* LiNi2Si3 (P6/mmm): the learned potential PET-OMATPES, at its own relaxed structure and not DFT's MLFF-relaxed volume 13.16 Å3/atom, MLIP formation energy of the MLIP-relaxed structure -0.282 eV atom⁻¹, ML-predicted energy above hull at the ML-relaxed geometry 117 meV/atom
* Cr₂TeO₅ (P2₁/m), double counting: following, kelvin: 600: PBEsol+DMFT at 600 K minimum of the magnetic-ion character at the VBM and at the CBM (DMFT, 0 if gapless or if the gap is set by a wide band) 74 %, mean long-time local moment on chromium in dynamical mean-field theory 2.9 μ_B
* ThOsI (P4/nmm): r2SCAN+rVV10 formation energy per atom -0.56 eV atom⁻¹
* ZrZn (R-3m): DFT-r2SCAN magnetic moment per atom 0.10 μB per atom
* AgCoCl₃ (R32): DFT-HSE06 calculated VBM–CBM gap 3.12 eV
* K₃InP₂ (Ibam): DFT-r2SCAN crystallographic density Dx 2.58 g cm⁻³, E_hull (compound itself excluded from the hull) -23 meV/atom, cohesive energy per atom 2.49 eV atom⁻¹; vs experiment: density 2.58 g/cm³ (orthorhombic, X-ray density)
* URuGa₅ (P4/mmm): DFT-r2SCAN maximum atomic magnetic moment μ_max 2.23 μ_B, saturation magnetization 0.00 T, Fermi-level spin polarization magnitude 0.0 %, energy gain of the FM state over the most stable alternative spin configuration -156 meV per magnetic atom
* V2Mo2O11 (C2/m): r2SCAN+rVV10 crystallographic density Dx 3.93 g cm⁻³, E_hull (compound itself excluded from the hull) 32 meV/atom, cohesive energy per atom 5.80 eV atom⁻¹
* Ba2FeF6 (I4/mmm): DFT-r2SCAN crystallographic density Dx 5.37 g cm⁻³, cohesive energy per atom 5.14 eV atom⁻¹
* YMn3FeB (P6/mmm): DFT-r2SCAN crystallographic density Dx 6.16 g cm⁻³, cohesive energy per atom 4.20 eV atom⁻¹, DOS at the Fermi level 0.424 per eV per atom
* MnTcO₃ (R3̄): r2SCANh calculated minimum vertical gap between the valence and conduction bands 2.45 eV, crystallographic density Dx 5.96 g cm⁻³
* LiFeTiO₄ (P4₁22): r2SCAN+U formation energy per atom -2.53 eV atom⁻¹
* Ca₈Ge (Fm3̄m): DFT-PBE crystallographic density Dx 1.78 g cm⁻³, E_hull (compound itself excluded from the hull) 89 meV/atom, cohesive energy per atom 2.23 eV atom⁻¹, DOS at the Fermi level 1.37 per eV per atom
* Th13Co8Au6Pb13 (R3): DFT-r2SCAN formation energy per atom -0.43 eV atom⁻¹
* AgMnF₄ (R3̄): DFT-PBE formation energy per atom -1.93 eV atom⁻¹
* ScZr₃Co₄ (Im3̄m): DFT-r2SCAN maximum atomic magnetic moment μ_max 1.41 μ_B, saturation magnetization 0.29 T, Fermi-level spin polarization magnitude 59 %, energy gain of the FM state over the most stable alternative spin configuration 87 meV per magnetic atom